Compound & System & Theory & Remark & Result \\
\hline
clean molybdenum (110) surface & reaction MoCl5 → MoCl4* + Cl* at a full inhibitor layer of pinacolborane (bound by HBpin → BC6H12O2* + ½ H2; 2.6 per nm²), less one molecule per cell,, cell footprint 1.54 nm², gas pressure set to 10 Pa & transition-state theory on r2SCAN+rVV10 & not checked against measurements; an upper limit; with estimated vibrations & log10 of the reaction probability at 400 °C 0.0 \\
clean tungsten (110) surface & reaction MoOF4 → MoF4* + O* at a full inhibitor layer of bis(dimethylamino)dimethylsilane (bound by SiMe2(NMe2)2 → SiC4H12N* + C2H6N*; 1.3 per nm²), cell footprint 1.48 nm², gas pressure set to 10 Pa & transition-state theory on optB88-vdW//r2SCAN+rVV10 & not checked against measurements; from a constrained structure, not a true saddle; the top may be a constrained point on the way into the layer; with estimated vibrations & log10 of the back-reaction rate constant in s⁻¹ at 400 °C 2.2 \\
amorphous Al$_{2}$O$_{3}$ film surface with an areal OH density of 7.2/nm² & WOCl4 adsorbed on a full inhibitor layer of aniline (bound by aniline + OH* → C6H6N* + H2O; 4.5 per nm²), less one molecule per cell,, simulation cell cross-section 1.11 nm² & optB88-vdW//r2SCAN+rVV10 & not checked against measurements; one patch of a glass that a learned potential made; the slab has a lower form & molecular adsorption energy (negative if bound) -0.91 eV \\
bare Ir(111) & reaction Ru(EtCp)2 → Ru(EtCp)* + EtCp* (Ru(EtCp)2 = bis(ethylcyclopentadienyl)ruthenium), 1.02 nm² cell, gas at 10 Pa & transition-state theory on r2SCAN+rVV10 & this method missed its lab check on sticking probabilities; a higher saddle may lie on the way; crowded by its periodic images & log10 of the back-reaction rate constant in s⁻¹ at 250 °C 3.2; log10 of the reaction probability at 250 °C 0.0 \\